First-principles data

Calculations on K2OsF6 (P-3m1) with r2SCAN+rVV10 (remark: the magnetic order is undecided) yield a net magnetic moment μ of 0.0 μB per atom.
Calculations on K2InGaSn4 (Cc) (temperature: 900, bands: hse06, carriers: electrons, doping: 19) with strained cells' stresses (r2SCAN+rVV10) yield an input longitudinal modulus for the AMSET calculation of 76 GPa.